First-principles data

## Nb12Si11B (Amm2)
PBEsol results
net magnetization: 0.00 μB per atom

## Rb5CuO3 (Immm)
r2SCAN+rVV10 results
net magnetization: 0.00 μB per atom

## Ni12Au2HgSn5 (Fmm2)
r2SCAN+rVV10 results
net magnetization: 0.00 μB per atom

## NaSiBO4 (Pca2_1)
r²SCAN results
net magnetization: 0.00 μB per atom

## NaMgScMoO6 (C2)
r²SCAN results
net magnetization: 0.00 μB per atom

## Ti6NiCd2 (I4/mmm)
r²SCAN results
remark: the magnetic order is undecided
net magnetization: 0.00 μB per atom

## Ti3Ta18Nb3Hg5Cd (Cm)
r²SCAN results
net magnetization: 0.00 μB per atom

## Mg2Sn3Se7S (P213)
r2SCAN+rVV10 results
net magnetization: 0.00 μB per atom

## Ba2V3O8 (Pba2)
r2SCAN+U results
net magnetization: 0.23 μB per atom

## Cs6Tl2YTe4F23 (P-1)
r2SCAN+rVV10 results
net magnetization: 0.00 μB per atom

## Ti2CCl2 (R-3m)
r2SCAN+rVV10 results
net magnetization: 0.00 μB per atom

## RbLi2Sc3O6 (P6_3/mmc)
r2SCAN+rVV10 results
net magnetization: 0.00 μB per atom

## TiWPd6 (P63/mmc)
r²SCAN results
net magnetization: 0.00 μB per atom

## Na2O (Fm-3m)
r2SCAN+rVV10 results
net magnetization: 0.00 μB per atom

## CuGa3O5 (C2/m)
r2SCAN+U+rVV10 results
net magnetization: 0.00 μB per atom

## K2Mo9N12 (P-31m)
r²SCAN results
net magnetization: 0.00 μB per atom